DFT results

trimethylgallium adsorbed on an adsorbate-free W(110) surface, intact molecule, surface coverage 0.88 nm^-2 / r²SCAN+rVV10 (remark: at best metastable, as a reacted form is lower in r2SCAN+rVV10) / sum of the net atomic Bader charges over the adsorbate -0.47 e / adsorbate-induced work function change -0.60 eV
SiI(CH3)2/Mo(110) / rev-vdW-DF2 (remark: some starts fell apart, so it may be short-lived) / Bader net charge Q_ads -0.43 e / adsorption-induced work function change at a coverage of one adsorbate per 1.12 nm² -0.24 eV / highest harmonic wavenumber of the adsorbate 3013 1/cm
Se(SiMe3)2 adsorbed on α-cristobalite SiO2(101) with 4.9 single silanols per nm², intact molecule, surface coverage 0.61 nm^-2 / r²SCAN+rVV10 / sum of the net atomic Bader charges over the adsorbate 0.10 e / VL shift upon adsorption -0.51 eV
COOH adsorbed on the (110) facet of Al3Ta with Al as the terminating layer / rev-vdW-DF2 / Bader net charge Q_ads -0.95 e / adsorption-induced work function change at a coverage of one adsorbate per 1.4 nm² -0.22 eV / highest harmonic wavenumber of the adsorbate 3454 1/cm
pyridine adsorbed on Si(111), with one Cl on each top Si atom, intact molecule, surface coverage 0.87 nm^-2 / r²SCAN+rVV10 / sum of the net atomic Bader charges over the adsorbate 0.02 e / VL shift upon adsorption -0.04 eV
P atom adsorbed on the Si-terminated (112) surface of tetragonal WSi2 / rev-vdW-DF2 (remark: the surface itself rearranges) / Bader net charge Q_ads -1.05 e / adsorption-induced work function change at a coverage of one adsorbate per 1.24 nm² 0.02 eV / highest harmonic wavenumber of the adsorbate 344 1/cm
NH3 adsorbed on the Ru(10-15) surface precovered with 8.9 × 10^14 O atoms/cm², 1.35 nm² of surface per periodic cell / rev-vdW-DF2 (remark: the layer rearranges into a higher form than its reference, and a lower one may exist; the search may have missed a lower arrangement of the layer) / Bader net charge Q_ads 0.23 e / change in work function due to adsorption -0.23 eV / highest harmonic wavenumber of the adsorbate 3358 1/cm
HfCp2Cl2 adsorbed on TiN(111), with a full layer of O in the places of the next N, and H on one O in three, intact molecule, surface coverage 1.08 nm^-2 / r²SCAN+rVV10 (remark: an idealized termination) / sum of the net atomic Bader charges over the adsorbate 0.04 e / adsorbate-induced work function change 0.38 eV
SiMe3(OH) adsorbed on β-Si3N4(0001) with 6.0 NH2 and 6.0 NH per nm², coverage 0.67 per nm², intact / r²SCAN+rVV10 / sum of the net atomic Bader charges over the adsorbate -0.05 e / VL shift upon adsorption 0.19 eV
WF6 on clean Ge(100)-p(2×2) with buckled dimers, intact molecule, surface coverage 0.78 nm^-2 / r²SCAN+rVV10 (remark: partly dissociated, with a bond stretched by over 18%) / sum of the net atomic Bader charges over the adsorbate -0.74 e / VL shift upon adsorption 0.75 eV
Cu(cod) adsorbed on Cu(111), cod: 1,5-cyclooctadiene / rev-vdW-DF2 / Bader net charge Q_ads 0.34 e / adsorption-induced work function change at a coverage of one adsorbate per 0.9 nm² -1.64 eV / highest harmonic wavenumber of the adsorbate 3030 1/cm
atomic oxygen adsorbed on rhodium (111) with chlorine preadsorbed at 6.0 atoms/nm², 1.01 nm² of surface per periodic cell / rev-vdW-DF2 / Bader net charge Q_ads -0.72 e / change in work function due to adsorption 0.23 eV / highest harmonic wavenumber of the adsorbate 498 1/cm